First-principles data

compound & symmetry & system & method & remark & length of the most stretched Ru–Ru bond at 12.5% tensile strain [Å] & length of the most stretched Ru–Ru bond at 15% tensile strain [Å] & length of the most stretched Ru–Ru bond at 17.5% tensile strain [Å] \\
\hline
Ru & P63/mmc, #194 & ordered alloy with indium at a site fraction x = 1/16 on the ruthenium sublattice, neutral Ru15In cell of symmetry P-6m2, in tension along [0001], other stresses relaxed & r2SCAN meta-GGA & run without spin, though a magnetic state lies lower at the highest stress & 3.039 & 3.128 & 3.215 \\